Simulation summary

Compound  Symmetry  Functional  Result
Ga4Al2O9  P-3c1  r²SCAN  m_e* (∥ ab) 0.31 mₑ; electron effective mass along [001] 0.33 mₑ
C8H7N3S2  P212121  r2SCAN+rVV10  electron effective mass along [001] 2.1 mₑ; electron effective mass along the b axis 3.4 mₑ; electron effective mass along the a axis 8.4 mₑ
FrRbTl2Cl8  I-4  r2SCAN+rVV10  m_e* (∥ ab) 0.82 mₑ; electron effective mass along [001] 0.93 mₑ
Ag2ZrCl6  R-3  r2SCAN+rVV10  m_e* (∥ ab) 1.9 mₑ; electron effective mass along [001] 6.8 mₑ
C6H12N2O4  P21  r2SCAN+rVV10  m_e* (2° from [100]) 1.4 mₑ; electron effective mass along the b axis 6.4 mₑ; electron effective mass in a direction tilted 2 degrees from the perpendicular to the ab plane 17 mₑ
KNaTl2O2  Cm  r²SCAN  m_e* (17° from [100]) 0.33 mₑ; electron effective mass in a direction tilted 17 degrees from the perpendicular to the ab plane 0.50 mₑ; electron effective mass along the b axis 0.52 mₑ
CsNaHfF6  P-31c  r²SCAN  m_e* (∥ ab) 0.59 mₑ; electron effective mass along [001] 0.61 mₑ
Ca2MgMoN4  Pmn21  r²SCAN  electron effective mass along the a axis 1.3 mₑ; electron effective mass along the b axis 3.1 mₑ; electron effective mass along [001] 3.9 mₑ
BaPb(SO4)2  Pmc21  r²SCAN  electron effective mass along [001] 0.75 mₑ; electron effective mass along the a axis 0.81 mₑ; electron effective mass along the b axis 4.8 mₑ
FeP3  P-1  r²SCAN  electron eff. mass (11° off the (100) normal) 1.0 mₑ; electron effective mass m* along a direction tilted 27° from the reciprocal axis b* 1.7 mₑ; electron effective mass at 18° from the c axis 4.0 mₑ
C2H6ClN5O4  P-1  r2SCAN+rVV10  conduction-band effective mass at 24° from [101] 2.0 mₑ; conduction-band effective mass at 6° from [10−1] 8.5 mₑ; electron effective mass m* along a direction tilted 3° from the reciprocal axis b* 15 mₑ
ammonium hexafluorotitanate(IV)  P-3m1  r2SCAN+rVV10  m_e* (∥ ab) 24 mₑ
Li(N2H4)2(BH4)  Pca21  r2SCAN+rVV10  electron effective mass along the a axis 0.91 mₑ; electron effective mass along the b axis 4.1 mₑ; electron effective mass along [001] 5.4 mₑ
SrAgScTe2Se  Cmcm  r2SCAN+rVV10  electron effective mass along the a axis 0.38 mₑ; electron effective mass along the b axis 0.96 mₑ; electron effective mass along [001] 1.4 mₑ
Li2SrCaBi2  P-3m1  r2SCAN+rVV10  m_e* (∥ ab) 0.30 mₑ; electron effective mass along [001] 0.87 mₑ
La9Ni5O19  Fmm2  r2SCAN+U  electron effective mass along the a axis 0.39 mₑ
Sr2Ge2S5  P21/c  r²SCAN  electron effective mass in a direction tilted 17 degrees from the perpendicular to the ab plane 0.55 mₑ; electron effective mass along the b axis 1.1 mₑ; m_e* (17° from [100]) 2.1 mₑ
boron monoselenide  R3m  r2SCAN+rVV10  m_e* (∥ ab) 0.31 mₑ; electron effective mass along [001] 0.66 mₑ
MgTaNbO6  P21212  r²SCAN  electron effective mass along [001] 11 mₑ; electron effective mass along the a axis 14 mₑ; electron effective mass along the b axis 24 mₑ
Eu8(CN)(CN2)3I9  P3m1  r2SCAN+rVV10  m_e* (∥ ab) 2.3 mₑ; electron effective mass along [001] 1.6 mₑ
Ag6TaVS8  P-4m2  r2SCAN+rVV10  m_e* (∥ ab) 19 mₑ; electron effective mass along [001] 2.0 mₑ
SbSiSe3  R-3  r2SCAN+rVV10  m_e* (∥ ab) 0.16 mₑ; electron effective mass along [001] 0.42 mₑ
C3H12N12O2  P-1  r2SCAN+rVV10  electron effective mass at 12° from the c axis 3.3 mₑ; electron eff. mass (20° off the (100) normal) 11 mₑ; electron effective mass m* along a direction tilted 3° from the reciprocal axis b* 32 mₑ
Sr4Tc3O10  I4/mmm  r²SCAN  m_e* (∥ ab) 1.4 mₑ; electron effective mass along [001] 3.4 mₑ